Within PBE+D3(BJ), rhombohedral ordered WSe0.25S1.75 [R3m, #160] ((0001)-plane biaxial strain: +0.5%) is found to have a static permittivity of 12.1. Within GGA-PBEsol, hexagonal ordered Hg0.5Mg0.5S [P6_3mc, #186] (remark: doubtful) is found to have a static permittivity of 12.2.